Within DFT-r2SCAN, an O atom (bonded to 2 In and 2 Zn; 3.34 Å from the defect) at an O vacancy holding one H (charge +1; as H on metal; the missing O was bonded to 1 In and 3 Zn; nearest metals Zn at 1.8 Å, Zn at 1.8 Å, Zn at 2.0 Å, In at 2.4 Å and Ga at 3.6 Å) in amorphous indium gallium zinc oxide with an atomic ratio of In:Ga:Zn = 1:1:4 (remark: not checked against measurements; a learned potential made the glass; without the cell's charged background, about 0.2 eV higher per unit of positive charge; with the core hole its sign may differ) is found to have an initial-state O 1s core-level binding energy shift relative to the O average in the defect-free film of -0.08 eV and an initial-state O 1s core-level binding energy shift relative to the same atom in the defect-free structure of 0.06 eV.
Within PBEsol on HSE06 geometries, the model's only O atom bonded to two Al, one Ga and one In in the amorphous Al2O3 in a stack of all-amorphous Al2O3-on-In3GaZn2O8 stack (remark: atoms' shifts narrowly missed their lab check; one small model of the interface) is found to have an initial-state O 1s binding energy minus the mean value inside amorphous Al2O3 of 0.72 eV.
Within DFT-r2SCAN, an O atom (bonded to 2 Ga and 1 Zn; to 2 Ga and 2 Zn without the defect; 2.73 Å from the defect) at an O vacancy holding two H (charge +2; as one H on metal and a hydroxyl; the missing O was bonded to 2 Ga and 1 Zn; nearest metals Ga at 1.6 Å, Zn at 2.7 Å, Ga at 2.8 Å, Ga at 2.8 Å and Ga at 3.1 Å) in amorphous indium gallium zinc oxide with an atomic ratio of In:Ga:Zn = 1:2:1 (remark: not checked against measurements; a learned potential made the glass; without the cell's charged background, about 0.2 eV higher per unit of positive charge; with the core hole its sign may differ) is found to have an initial-state O 1s core-level binding energy shift relative to the O average in the defect-free film of 0.09 eV and an initial-state O 1s core-level binding energy shift relative to the same atom in the defect-free structure of -0.25 eV.
An O atom (neighbours Ga at 1.91 Å (which has 3 O), Zn at 2.00 Å (4 O), Zn at 2.00 Å (4 O), Zn at 2.17 Å (4 O); 2.48 Å from the defect) at an O vacancy (charge 0; the missing O was bonded to 1 Ga and 3 Zn; nearest metals Ga at 1.4 Å, Zn at 1.7 Å, Zn at 2.0 Å, Zn at 2.3 Å and Zn at 3.4 Å) in amorphous Ga-Zn oxide (Ga:Zn = 1:5) was studied in DFT-r2SCAN (remark: not checked against measurements; a learned potential made the glass; with the core hole its sign may differ), where its initial-state O 1s core-level binding energy shift relative to the O average in the defect-free film equals 0.35 eV and its initial-state O 1s core-level binding energy shift relative to the same atom in the defect-free structure equals 0.71 eV.
Within DFT-r2SCAN, an O atom (bonded to 2 In and 2 Zn; 2.90 Å from the defect) at an O vacancy holding two H (charge +2; as one H on metal and a hydroxyl; the missing O was bonded to 1 In and 3 Zn; nearest metals Zn at 1.9 Å, Zn at 2.0 Å, In at 2.2 Å, Zn at 2.2 Å and Zn at 2.8 Å) in amorphous In-Zn oxide (In:Zn = 1:2) (remark: not checked against measurements; a learned potential made the glass; without the cell's charged background, about 0.2 eV higher per unit of positive charge; with the core hole its sign may differ) is found to have an initial-state O 1s core-level binding energy shift relative to the O average in the defect-free film of 0.27 eV and an initial-state O 1s core-level binding energy shift relative to the same atom in the defect-free structure of 0.04 eV.
An O atom (bonded to 3 In and 1 Zn; 3.11 Å from the defect) at an O vacancy (charge 0; the missing O was bonded to 2 In and 1 Ga; nearest metals In at 1.7 Å, Ga at 1.8 Å, In at 2.6 Å, Zn at 3.7 Å and Ga at 3.8 Å) in amorphous indium gallium zinc oxide with an atomic ratio of In:Ga:Zn = 10:1:1 was studied in DFT-r2SCAN (remark: not checked against measurements; a learned potential made the glass; with the core hole its sign may differ), where its initial-state O 1s core-level binding energy shift relative to the O average in the defect-free film equals 0.31 eV and its initial-state O 1s core-level binding energy shift relative to the same atom in the defect-free structure equals 0.34 eV.
An O atom (bonded to 3 In; to 4 In without the defect; 2.80 Å from the defect) at an O vacancy holding one H (charge +1; as H on metal; the missing O was bonded to 2 In and 2 Zn; nearest metals Zn at 1.9 Å, Zn at 2.2 Å, In at 2.4 Å, In at 2.4 Å and Zn at 3.1 Å) in amorphous In-Zn oxide (In:Zn = 1:3) was studied in DFT-r2SCAN (remark: not checked against measurements; a learned potential made the glass; without the cell's charged background, about 0.2 eV higher per unit of positive charge; with the core hole its sign may differ), where its initial-state O 1s core-level binding energy shift relative to the O average in the defect-free film equals 0.63 eV and its initial-state O 1s core-level binding energy shift relative to the same atom in the defect-free structure equals 0.28 eV.
Within DFT-r2SCAN, an O atom (bonded to 1 Ga and 2 Zn; 3.36 Å from the defect) at interstitial H (charge -1; as a hydroxyl; nearest metals Zn at 2.4 Å, Zn at 2.4 Å, Zn at 2.4 Å, Zn at 2.7 Å and Ga at 2.9 Å) in amorphous Ga-Zn-O with Ga:Zn = 1:2 (remark: not checked against measurements; a learned potential made the glass; it may ionize in a larger cell; metals trap two of the electrons, and in HSE06 such forms are almost never as stable as charge +1; includes a lasting rearrangement of the glass; without the cell's charged background, about 0.2 eV higher per unit of positive charge; with the core hole its sign may differ) is found to have an initial-state O 1s core-level binding energy shift relative to the O average in the defect-free film of -0.22 eV and an initial-state O 1s core-level binding energy shift relative to the same atom in the defect-free structure of 0.10 eV.
An O atom (bonded to 4 Ga; to 3 Ga without the defect; 1.74 Å from the defect) at an O vacancy (charge +2; the missing O was bonded to 3 Ga; nearest metals Ga at 1.8 Å, Ga at 2.1 Å, Ga at 2.4 Å, Ga at 2.8 Å and Ga at 3.3 Å) in Ga2O3 (amorphous) was studied in DFT-r2SCAN (remark: not checked against measurements; a learned potential made the glass; the structure isn't a minimum in HSE06; includes a lasting rearrangement of the glass; without the cell's charged background, about 0.2 eV higher per unit of positive charge; with the core hole its sign may differ), where its initial-state O 1s core-level binding energy shift relative to the O average in the defect-free film equals 0.46 eV and its initial-state O 1s core-level binding energy shift relative to the same atom in the defect-free structure equals 0.39 eV.
Within DFT-r2SCAN, an O atom (bonded to 1 In and 2 Ga; 3.40 Å from the defect) at interstitial H (charge +1; as a hydroxyl; nearest metals Ga at 2.4 Å, In at 2.8 Å, Ga at 2.8 Å, Ga at 3.0 Å and In at 3.1 Å) in amorphous indium gallium zinc oxide with an atomic ratio of In:Ga:Zn = 1:4:1 (remark: not checked against measurements; a learned potential made the glass; without the cell's charged background, about 0.2 eV higher per unit of positive charge; with the core hole its sign may differ) is found to have an initial-state O 1s core-level binding energy shift relative to the O average in the defect-free film of 0.22 eV and an initial-state O 1s core-level binding energy shift relative to the same atom in the defect-free structure of 0.12 eV.
An O vacancy (charge +2) in amorphous Ga-Zn oxide (Ga:Zn = 1:1) was studied in DFT-r2SCAN (remark: not checked against measurements; a learned potential made the glass; without the cell's charged background, about 0.2 eV higher per unit of positive charge; with the core hole its sign may differ; most sites include a lasting rearrangement of the glass), where its initial-state ΔE_B(O 1s) (mean for the defect's O neighbors within 4 Å, referenced to the same atoms in the defect-free cell, averaged over 36 sites) equals 0.20 eV, its minimum over 36 defect sites of the mean initial-state O 1s core-level binding-energy shift of O atoms within 4 Å of the defect, relative to the same atoms without the defect equals -0.06 eV and its initial-state O 1s binding energy shift (averaged over O atoms within 4 Å of the defect, relative to the same atoms in the defect-free structure, maximum of 36 sites) equals 0.57 eV.
Within DFT-r2SCAN, an O atom (of a hydroxyl; neighbours In at 2.09 Å (which has 5 O), In at 2.16 Å (6 O); H at 0.986 Å; 0.99 Å from the defect) at interstitial H (charge +1; as a hydroxyl; nearest metals Ga at 2.4 Å, In at 2.5 Å, In at 2.5 Å, Zn at 2.7 Å and Ga at 2.9 Å) in amorphous indium gallium zinc oxide with an atomic ratio of In:Ga:Zn = 1:3:2 (remark: not checked against measurements; a learned potential made the glass; without the cell's charged background, about 0.2 eV higher per unit of positive charge; with the core hole its sign may differ) is found to have an initial-state O 1s core-level binding energy shift relative to the O average in the defect-free film of 0.74 eV and an initial-state O 1s core-level binding energy shift relative to the same atom in the defect-free structure of 1.08 eV.
An O atom (bonded to 3 Ga; 2.70 Å from the defect) at an O vacancy (charge +2; the missing O was bonded to 3 Ga; nearest metals Ga at 2.6 Å, Ga at 2.7 Å, Ga at 2.8 Å, Ga at 3.0 Å and Ga at 3.4 Å) in amorphous Ga-Zn oxide (Ga:Zn = 5:1) was studied in DFT-r2SCAN (remark: not checked against measurements; a learned potential made the glass; without the cell's charged background, about 0.2 eV higher per unit of positive charge; with the core hole its sign may differ), where its initial-state O 1s core-level binding energy shift relative to the O average in the defect-free film equals -0.03 eV and its initial-state O 1s core-level binding energy shift relative to the same atom in the defect-free structure equals 0.14 eV.
Within DFT-r2SCAN, an O atom (bonded to 2 In and 1 Ga; 3.73 Å from the defect) at an O vacancy with one H 2.8 Å away (charge -1; as H on metal; the missing O was bonded to 3 In and 1 Ga; the metals nearest to the vacant site are Ga at 1.4 Å, In at 2.0 Å, In at 2.5 Å, In at 3.6 Å and Ga at 3.9 Å) in amorphous indium gallium zinc oxide with an atomic ratio of In:Ga:Zn = 3:1:1 (remark: not checked against measurements; a learned potential made the glass; metals trap two of the electrons, and in HSE06 such forms are almost never as stable as charge +1; without the cell's charged background, about 0.2 eV higher per unit of positive charge; with the core hole its sign may differ) is found to have an initial-state O 1s core-level binding energy shift relative to the O average in the defect-free film of 0.02 eV and an initial-state O 1s core-level binding energy shift relative to the same atom in the defect-free structure of 0.06 eV.
Interstitial H (charge +1) in amorphous In-Ga-O with In:Ga = 1:5 was studied in DFT-r2SCAN (remark: not checked against measurements; a learned potential made the glass; without the cell's charged background, about 0.2 eV higher per unit of positive charge; with the core hole its sign may differ; some sites include a lasting rearrangement of the glass), where its initial-state O 1s binding energy shift (averaged over non-hydroxyl O within 4 Å of the defect, relative to the same atoms in the defect-free structure, mean of 32 sites) equals 0.11 eV, its defect-induced change in the average initial-state 1s binding energy of the same non-hydroxyl oxygen atoms within 4 Å of the defect (minimum across 32 sites) equals -0.06 eV and its initial-state O 1s binding energy shift (averaged over non-hydroxyl O within 4 Å of the defect, relative to the same atoms in the defect-free structure, maximum of 32 sites) equals 0.24 eV.
Within DFT-r2SCAN, an O atom (bonded to 3 In and 1 Ga; 3.38 Å from the defect) at interstitial H (charge -1; as H on metal; nearest metals Ga at 1.6 Å, Ga at 2.9 Å, In at 3.0 Å, Zn at 3.5 Å and Ga at 3.5 Å) in amorphous indium gallium zinc oxide with an atomic ratio of In:Ga:Zn = 3:2:1 (remark: not checked against measurements; a learned potential made the glass; usually not the lowest form at this charge; without the cell's charged background, about 0.2 eV higher per unit of positive charge; with the core hole its sign may differ) is found to have an initial-state O 1s core-level binding energy shift relative to the O average in the defect-free film of -0.01 eV and an initial-state O 1s core-level binding energy shift relative to the same atom in the defect-free structure of -0.03 eV.
An O atom (neighbours In at 2.08 Å (which has 6 O), In at 2.09 Å (5 O), In at 2.17 Å (5 O); 2.35 Å from the defect) at interstitial H (charge -1; as H on metal; nearest metals Zn at 1.7 Å, In at 1.9 Å, In at 2.3 Å, In at 3.1 Å and In at 3.4 Å) in amorphous In-Zn-O with In:Zn = 5:1 was studied in DFT-r2SCAN (remark: not checked against measurements; a learned potential made the glass; usually not the lowest form at this charge; without the cell's charged background, about 0.2 eV higher per unit of positive charge; with the core hole its sign may differ), where its initial-state O 1s core-level binding energy shift relative to the O average in the defect-free film equals -0.42 eV and its initial-state O 1s core-level binding energy shift relative to the same atom in the defect-free structure equals -0.51 eV.
An O atom (bonded to 2 Ga and 1 Zn; 2.70 Å from the defect) at an O vacancy holding one H (charge -1; as H on metal; the missing O was bonded to 2 Ga and 1 Zn; nearest metals Ga at 1.5 Å, Ga at 1.7 Å, Zn at 2.1 Å, Zn at 3.2 Å and Zn at 3.4 Å) in amorphous indium gallium zinc oxide with an atomic ratio of In:Ga:Zn = 1:1:2 was studied in DFT-r2SCAN (remark: not checked against measurements; a learned potential made the glass; metals trap two of the electrons, and in HSE06 such forms are almost never as stable as charge +1; without the cell's charged background, about 0.2 eV higher per unit of positive charge; with the core hole its sign may differ), where its initial-state O 1s core-level binding energy shift relative to the O average in the defect-free film equals 0.19 eV and its initial-state O 1s core-level binding energy shift relative to the same atom in the defect-free structure equals -0.22 eV.
An O atom (neighbours Zn at 1.98 Å (which has 4 O), Zn at 2.00 Å (4 O), Zn at 2.11 Å (2 O), In at 2.11 Å (5 O); H at 2.30 Å; 2.3 Å from the defect) at an O vacancy with one H 2.3 Å away (charge -1; as H on metal; the missing O was bonded to 1 In and 4 Zn; the metals nearest to the vacant site are Zn at 1.5 Å, Zn at 1.7 Å, Zn at 2.0 Å, Zn at 2.4 Å and In at 2.4 Å) in amorphous In-Zn-O with In:Zn = 1:5 was studied in DFT-r2SCAN (remark: not checked against measurements; a learned potential made the glass; it may ionize in a larger cell; metals trap two of the electrons, and in HSE06 such forms are almost never as stable as charge +1; without the cell's charged background, about 0.2 eV higher per unit of positive charge; with the core hole its sign may differ), where its initial-state O 1s core-level binding energy shift relative to the O average in the defect-free film equals 0.30 eV and its initial-state O 1s core-level binding energy shift relative to the same atom in the defect-free structure equals -0.49 eV.
An O atom (bonded to 2 In and 1 Ga; 2.32 Å from the defect) at interstitial H (charge +1; as a hydroxyl; nearest metals Ga at 2.4 Å, Zn at 2.6 Å, In at 2.7 Å, Ga at 3.2 Å and Zn at 3.3 Å) in amorphous InGaZnO4 of low density (4.75 g/cm³) was studied in DFT-r2SCAN (remark: not checked against measurements; a learned potential made the glass; includes a lasting rearrangement of the glass; without the cell's charged background, about 0.2 eV higher per unit of positive charge; with the core hole its sign may differ), where its initial-state O 1s core-level binding energy shift relative to the O average in the defect-free film equals -0.32 eV and its initial-state O 1s core-level binding energy shift relative to the same atom in the defect-free structure equals -0.01 eV.
Within DFT-r2SCAN, an O atom (bonded to 2 In and 1 Ga; 3.02 Å from the defect) at an O vacancy (charge +2; the missing O was bonded to 2 In and 1 Ga; nearest metals In at 2.1 Å, Ga at 2.2 Å, In at 2.5 Å, In at 2.9 Å and In at 3.1 Å) in amorphous In-Ga-O with In:Ga = 1:2 (remark: not checked against measurements; a learned potential made the glass; includes a lasting rearrangement of the glass; without the cell's charged background, about 0.2 eV higher per unit of positive charge; with the core hole its sign may differ) is found to have an initial-state O 1s core-level binding energy shift relative to the O average in the defect-free film of 0.12 eV and an initial-state O 1s core-level binding energy shift relative to the same atom in the defect-free structure of 0.33 eV.
An O atom (bonded to 1 In, 2 Ga and 1 Zn; 2.58 Å from the defect) at an O vacancy (charge 0; the missing O was bonded to 2 In, 1 Ga and 1 Zn; nearest metals In at 1.9 Å, Ga at 2.2 Å, Zn at 2.4 Å, In at 2.8 Å and Ga at 3.5 Å) in amorphous indium gallium zinc oxide with an atomic ratio of In:Ga:Zn = 2:3:1 was studied in DFT-r2SCAN (remark: not checked against measurements; a learned potential made the glass; with the core hole its sign may differ), where its initial-state O 1s core-level binding energy shift relative to the O average in the defect-free film equals 0.35 eV and its initial-state O 1s core-level binding energy shift relative to the same atom in the defect-free structure equals 0.34 eV.
An O atom (bonded to 2 In and 2 Ga; 3.32 Å from the defect) at interstitial H (charge -1; as H on metal; nearest metals In at 1.9 Å, In at 1.9 Å, In at 2.4 Å, In at 3.1 Å and In at 3.2 Å) in amorphous In-Ga oxide (In:Ga = 3:1) was studied in DFT-r2SCAN (remark: not checked against measurements; a learned potential made the glass; usually not the lowest form at this charge; without the cell's charged background, about 0.2 eV higher per unit of positive charge; with the core hole its sign may differ), where its initial-state O 1s core-level binding energy shift relative to the O average in the defect-free film equals -0.15 eV and its initial-state O 1s core-level binding energy shift relative to the same atom in the defect-free structure equals 0.02 eV.
An O atom (bonded to 2 In, 1 Ga and 1 Zn; 2.67 Å from the defect) at an O vacancy holding two H (charge 0; as two H on metals; the missing O was bonded to 1 In, 1 Ga and 2 Zn; nearest metals Ga at 1.6 Å, Zn at 1.9 Å, In at 2.5 Å, Zn at 2.7 Å and Zn at 3.4 Å) in amorphous indium gallium zinc oxide with an atomic ratio of In:Ga:Zn = 4:2:3 was studied in DFT-r2SCAN (remark: not checked against measurements; a learned potential made the glass; with the core hole its sign may differ), where its initial-state O 1s core-level binding energy shift relative to the O average in the defect-free film equals 0.09 eV and its initial-state O 1s core-level binding energy shift relative to the same atom in the defect-free structure equals -0.10 eV.
Within DFT-r2SCAN, an O atom (bonded to 3 In and 1 Ga; to 3 In, 1 Ga and 1 Zn without the defect; 3.21 Å from the defect) at interstitial H (charge -1; as a hydroxyl; nearest metals In at 2.4 Å, Ga at 2.5 Å, In at 2.8 Å, In at 2.8 Å and In at 3.2 Å) in amorphous In-Ga-Zn oxide (In:Ga:Zn = 2:1:1) (remark: not checked against measurements; a learned potential made the glass; it may ionize in a larger cell; metals trap two of the electrons, and in HSE06 such forms are almost never as stable as charge +1; includes a lasting rearrangement of the glass; without the cell's charged background, about 0.2 eV higher per unit of positive charge; with the core hole its sign may differ) is found to have an initial-state O 1s core-level binding energy shift relative to the O average in the defect-free film of 0.58 eV and an initial-state O 1s core-level binding energy shift relative to the same atom in the defect-free structure of -0.04 eV.
An O atom (bonded to 1 In and 3 Zn; 3.11 Å from the defect) at interstitial H (charge +1; as a hydroxyl; nearest metals Zn at 2.4 Å, Zn at 2.5 Å, In at 2.6 Å, Zn at 2.6 Å and Zn at 3.0 Å) in amorphous In-Zn-O with In:Zn = 2:1 was studied in DFT-r2SCAN (remark: not checked against measurements; a learned potential made the glass; without the cell's charged background, about 0.2 eV higher per unit of positive charge; with the core hole its sign may differ), where its initial-state O 1s core-level binding energy shift relative to the O average in the defect-free film equals 0.24 eV and its initial-state O 1s core-level binding energy shift relative to the same atom in the defect-free structure equals 0.08 eV.
An O atom (bonded to 4 Zn; 3.35 Å from the defect) at interstitial H (charge -1; as a hydroxyl; nearest metals Zn at 2.5 Å, Zn at 2.6 Å, Zn at 2.7 Å, In at 2.9 Å and Zn at 3.2 Å) in amorphous In-Zn oxide (In:Zn = 1:1) was studied in DFT-r2SCAN (remark: not checked against measurements; a learned potential made the glass; it may ionize in a larger cell; metals trap two of the electrons, and in HSE06 such forms are almost never as stable as charge +1; without the cell's charged background, about 0.2 eV higher per unit of positive charge; with the core hole its sign may differ), where its initial-state O 1s core-level binding energy shift relative to the O average in the defect-free film equals 0.28 eV and its initial-state O 1s core-level binding energy shift relative to the same atom in the defect-free structure equals -0.12 eV.
An O atom (neighbours Zn at 1.98 Å (which has 5 O), In at 2.13 Å (6 O), In at 2.20 Å (4 O), In at 2.23 Å (6 O); 3.9 Å from the defect) at an O vacancy holding one H (charge -1; as H on metal; the missing O was bonded to 4 In; nearest metals In at 1.8 Å, In at 1.9 Å, In at 2.1 Å, In at 2.8 Å and Ga at 3.7 Å) in amorphous indium gallium zinc oxide with an atomic ratio of In:Ga:Zn = 5:1:3 was studied in DFT-r2SCAN (remark: not checked against measurements; a learned potential made the glass; it may ionize in a larger cell; metals trap two of the electrons, and in HSE06 such forms are almost never as stable as charge +1; without the cell's charged background, about 0.2 eV higher per unit of positive charge; with the core hole its sign may differ), where its initial-state O 1s core-level binding energy shift relative to the O average in the defect-free film equals -0.30 eV and its initial-state O 1s core-level binding energy shift relative to the same atom in the defect-free structure equals 0.76 eV.
Within DFT-r2SCAN, an O atom (bonded to 3 In and 1 Ga; 3.82 Å from the defect) at an O vacancy (charge 0; the missing O was bonded to 1 In and 2 Ga; nearest metals Ga at 1.7 Å, Ga at 2.0 Å, In at 2.4 Å, In at 2.9 Å and Ga at 3.7 Å) in amorphous In-Ga oxide (In:Ga = 2:1) (remark: not checked against measurements; a learned potential made the glass; it may ionize in a larger cell; with the core hole its sign may differ) is found to have an initial-state O 1s core-level binding energy shift relative to the O average in the defect-free film of 0.24 eV and an initial-state O 1s core-level binding energy shift relative to the same atom in the defect-free structure of 0.26 eV.
Within DFT-r2SCAN, an O atom (bonded to 1 In, 1 Ga and 1 Zn; 3.79 Å from the defect) (the higher in shift of 2 such) at interstitial H (charge +1; as a hydroxyl; nearest metals Zn at 2.5 Å, Zn at 2.5 Å, Zn at 2.6 Å, In at 2.7 Å and In at 3.2 Å) in amorphous indium gallium zinc oxide with an atomic ratio of In:Ga:Zn = 2:1:3 (remark: not checked against measurements; a learned potential made the glass; includes a lasting rearrangement of the glass; without the cell's charged background, about 0.2 eV higher per unit of positive charge; with the core hole its sign may differ) is found to have an initial-state O 1s core-level binding energy shift relative to the O average in the defect-free film of 0.09 eV and an initial-state O 1s core-level binding energy shift relative to the same atom in the defect-free structure of 0.04 eV.
An O atom (bonded to 1 In, 1 Ga and 2 Zn; 3.23 Å from the defect) at interstitial H (charge -1; as a hydroxyl; nearest metals In at 2.6 Å, In at 2.6 Å, Zn at 2.8 Å, In at 2.9 Å and Zn at 3.1 Å) in amorphous indium gallium zinc oxide with an atomic ratio of In:Ga:Zn = 2:1:2 was studied in DFT-r2SCAN (remark: not checked against measurements; a learned potential made the glass; it may ionize in a larger cell; metals trap two of the electrons, and in HSE06 such forms are almost never as stable as charge +1; without the cell's charged background, about 0.2 eV higher per unit of positive charge; with the core hole its sign may differ), where its initial-state O 1s core-level binding energy shift relative to the O average in the defect-free film equals 0.71 eV and its initial-state O 1s core-level binding energy shift relative to the same atom in the defect-free structure equals -0.03 eV.
An O atom (bonded to 2 In and 1 Ga; 2.57 Å from the defect) at interstitial H (charge -1; as a hydroxyl; nearest metals In at 2.6 Å, In at 2.7 Å, In at 2.7 Å, In at 3.0 Å and In at 3.1 Å) in amorphous indium gallium zinc oxide with an atomic ratio of In:Ga:Zn = 4:1:1 was studied in DFT-r2SCAN (remark: not checked against measurements; a learned potential made the glass; it may ionize in a larger cell; metals trap two of the electrons, and in HSE06 such forms are almost never as stable as charge +1; without the cell's charged background, about 0.2 eV higher per unit of positive charge; with the core hole its sign may differ), where its initial-state O 1s core-level binding energy shift relative to the O average in the defect-free film equals -0.27 eV and its initial-state O 1s core-level binding energy shift relative to the same atom in the defect-free structure equals -0.09 eV.